DFT results

HfCoPt6 in P4/mmm / r2SCAN / m(Co) 2.40 μ_B
Cu4CrTe4 in I-42m / r2SCAN / m(Cr) 3.35 μ_B / m(Te) -0.10 μ_B
Ag3PtCl6F2 in C2/m / r2SCAN / m(F) 0.10 μ_B
ScRhPt6 in P4/mmm / r2SCAN / m(Rh) 1.04 μ_B
Rh2NbSn in I4/mmm / r2SCAN / m(Rh) 0.16 μ_B / m(Nb) 0.20 μ_B
Mn6OF11 in C2 / r2SCAN+U / m(O) -0.05 μ_B
Sc6Mg2Fe in Amm2 / r2SCAN / m(Mg) -0.08 μ_B / m(Fe) 2.13 μ_B
Tl2MnFeCl6 in C2/m / r2SCAN+U+rVV10 / m(Mn) 4.43 μ_B / m(Fe) -3.56 μ_B
Ra2CuCl6 in P21/c / r2SCAN+U+rVV10 / m(Cu) 0.60 μ_B
ZnCrSnSe4 in Imma / r2SCAN / m(Cr) 3.09 μ_B / m(Sn) -0.04 μ_B
U2SbN2 in I4/mmm / r2SCAN / m(U) 1.37 μ_B / m(Sb) -0.23 μ_B / m(N) -0.13 μ_B
La4SnSbN in Cmcm / r2SCAN+rVV10 / m(Sn) -0.03 μ_B
VCoNiIr in Pmmm / r2SCAN / m(V) -0.87 μ_B / m(Co) 1.49 μ_B / m(Ni) 0.22 μ_B / m(Ir) 0.24 μ_B
NpP2S7 in Fddd / r2SCAN+rVV10 / m(Np) 2.97 μ_B
Y4In in I4/m / r2SCAN / m(Y) 0.27 μ_B / m(In) -0.06 μ_B
Rb2Pu2TiSe6 in C2/m / r2SCAN+rVV10 / m(Pu) 4.77 μ_B / m(Ti) 0.20 μ_B